Calculated properties

Within DD-r²SCAN, interstitial C next to interstitial F in 4H-SiC (P63mc) (in its lowest form at each charge) (remark: not checked against measurements) is found to have a lowest principal value of the elastic dipole (positive if it expands the crystal) (charge -3, Fermi level at the valence band top) of 13.8 eV, a middle principal value of the elastic dipole (positive if it expands the crystal) (charge -3, Fermi level at the valence band top) of 30.9 eV and a highest principal value of the elastic dipole (positive if it expands the crystal) (charge -3, Fermi level at the valence band top) of 45.5 eV.
Within HSE, Nb_Zn in B4 ZnO (ground-state configuration in each charge state) (remark: not checked against measurements) is found to have a lowest principal value of the elastic dipole (positive if it expands the crystal) (charge +3, Fermi level at the valence band top) of 12.9 eV, a middle principal value of the elastic dipole (positive if it expands the crystal) (charge +3, Fermi level at the valence band top) of 19.7 eV and a highest principal value of the elastic dipole (positive if it expands the crystal) (charge +3, Fermi level at the valence band top) of 19.7 eV.
Se on Si's site next to interstitial H in diamond cubic Si (Fd-3m) (in its lowest form at each charge) was studied in HSE, where its lowest principal value of the elastic dipole (positive if it expands the crystal) (charge 0) equals 4.8 eV, its middle principal value of the elastic dipole (positive if it expands the crystal) (charge 0) equals 4.8 eV and its highest principal value of the elastic dipole (positive if it expands the crystal) (charge 0) equals 5.1 eV.
The (O_N–Ti_Al) defect complex in 2H-AlN (ground-state configuration in each charge state) was studied in r²SCAN (remark: not checked against measurements), where its lowest principal value of the elastic dipole (positive if it expands the crystal) (charge +1, Fermi level at the valence band top) equals 3.0 eV, its middle principal value of the elastic dipole (positive if it expands the crystal) (charge +1, Fermi level at the valence band top) equals 4.2 eV and its highest principal value of the elastic dipole (positive if it expands the crystal) (charge +1, Fermi level at the valence band top) equals 6.5 eV.
Within r²SCAN, the (Si_Hf–Y_Hf) defect complex in HfO₂ (Pca2₁) (ground-state configuration in each charge state) (remark: the pair may not be bound; not checked against measurements) is found to have a lowest principal value of the elastic dipole (positive if it expands the crystal) (charge -3, Fermi level at the valence band top) of 18.7 eV, a middle principal value of the elastic dipole (positive if it expands the crystal) (charge -3, Fermi level at the valence band top) of 20.8 eV and a highest principal value of the elastic dipole (positive if it expands the crystal) (charge -3, Fermi level at the valence band top) of 29.8 eV.
Within DD-r²SCAN, the (O_F–Fᵢ) defect complex in CaF₂ (Fm-3m) (ground-state configuration in each charge state) (remark: the supercell may bias an open shell's anisotropy; not checked against measurements) is found to have a lowest principal value of the elastic dipole (positive if it expands the crystal) (charge -1, Fermi level at the valence band top) of 5.1 eV, a middle principal value of the elastic dipole (positive if it expands the crystal) (charge -1, Fermi level at the valence band top) of 6.3 eV and a highest principal value of the elastic dipole (positive if it expands the crystal) (charge -1, Fermi level at the valence band top) of 6.3 eV.
The (C_As–V_B) defect complex in cubic BAs (F-43m) (ground-state configuration in each charge state) was studied in DD-r²SCAN (remark: not checked against measurements), where its lowest principal value of the elastic dipole (positive if it expands the crystal) (charge 0) equals -15.2 eV, its middle principal value of the elastic dipole (positive if it expands the crystal) (charge 0) equals -15.2 eV and its highest principal value of the elastic dipole (positive if it expands the crystal) (charge 0) equals -3.2 eV.
Within DD-r²SCAN, the (La_Hf–Ta_Hf) defect complex in ordered Hf₀.₅Zr₀.₅O₂ (Pc) (chemically ordered alloy, most stable configuration at every charge state) (remark: not checked against measurements) is found to have a lowest principal value of the elastic dipole (positive if it expands the crystal) (charge 0) of 11.3 eV, a middle principal value of the elastic dipole (positive if it expands the crystal) (charge 0) of 15.0 eV and a highest principal value of the elastic dipole (positive if it expands the crystal) (charge 0) of 19.5 eV.